orthorhombic zinc germanium nitride in Pna21, no. 33, -1% biaxial strain in the (001) plane | MACE-MPA-0 (machine-learned potential) | elastic strain energy 2.962 meV per atom | half-trace of the in-plane stress tensor (compression negative) -4.070 GPa
tetragonal ordered Ba0.5Sr0.5ZrO3 in P4/mmm, no. 123, +2% biaxial strain in the (001) plane | r2SCAN | elastic strain energy 12.24 meV per atom | half-trace of the in-plane stress tensor (compression negative) 6.726 GPa